Calculated properties

optB88-vdW run on Sn12Si7Ge (space group Pm) (remark: doubtful: it includes the strain energy of another functional's geometry) finished: mixing energy relative to Sn₃Ge₂ and Sn₃Si₂ in the Cm structure = 3.776 meV/atom